DFT results

Task: estimate the r2SCAN+rVV10 result for the reaction Ru(tmm)(CO)3 → Ru(tmm)(CO)2* + CO* (Ru(tmm)(CO)3 = tricarbonyl(trimethylenemethane)ruthenium) at a full inhibitor layer of (dimethylamino)dimethyl(octyl)silane (bound by SiMe2(nOct)(NMe2) → SiC12H28N* + ½ H2; 1.9 per nm²), less one molecule per cell, on clean Ru(0001) (1.57 nm² cell) (remark: not checked against measurements; from a constrained structure, not a true saddle; the reference layer relaxed to a lower form; the top may be a constrained point on the way into the layer).
Answer: E_TS relative to the separated reactants -0.41 eV and E_TS(inhibited) − E_TS(uninhibited), each at its best site 3.52 eV

Task: estimate the rev-vdW-DF2//r2SCAN+rVV10 result for the reaction O-[C4H12NSi]* + MoO2Cl2 → O-MoOCl2(O[C4H12NSi])* at a full inhibitor layer of bis(dimethylamino)dimethylsilane (bound by SiMe2(NMe2)2 + H* → SiC4H12N* + C2H7N; 1.7 per nm²) on amorphous HfO2 with 6.7 OH per nm² (1.19 nm² cell) (remark: not checked against measurements; an unconfirmed saddle; one patch of a glass that a learned potential made).
Answer: E_TS relative to the separated reactants 0.93 eV and surface reaction barrier starting from the adsorbed state 2.29 eV